Calculated properties

compound	symmetry	system	functional	remark	result
In2GaP3	P3m1	-2.25% biaxial strain in the (0001) plane, other dimensions held	QSGW	-	calculated lowest direct bandgap 1.918 eV
NbMo3	Fm-3m	-	r2SCAN meta-GGA	-	electronic DOS in a window of about ±0.2 eV centered on the Fermi energy 0.507 states/eV per atom; average electron speed at the Fermi level 7.091 10⁵ m/s; intraband plasma frequency ω_p (isotropic average) 7.773 eV; directionally averaged resistivity–mean free path product 6.957 10⁻¹⁶ Ω m²
PtSnSeS2	C2/m	-	r²SCAN+rVV10	doubtful	electron effective mass 0.36 m0
Mg2Zn4S3Se3	P2/m	-	DFT (PBEsol)	-	heat of formation -0.74 eV atom⁻¹
half-Heusler CoNbSb	F-43m	-	HSE06 hybrid DFT	-	heat of formation -0.12 eV atom⁻¹
HgBe4Se2Te3	R3m	-	r2SCAN meta-GGA	-	calculated density 5.688 g/cm³; average nearest-neighbour interatomic distance 2.398 Å; a 3.971 Å; unit cell dimension c 49.86 Å; mean Be-site bond distance (CN = 4) 2.403 Å
ordered MoGe0.25Si1.75	Pmm2	-	DFT (PBEsol)	-	cell volume per atom 13.5 A^3/atom
CdZn2STe2	I-4m2	+1.5% uniaxial strain along [001]	r2SCAN meta-GGA	without LO-TO splitting	ω_max(Γ) 258 cm⁻¹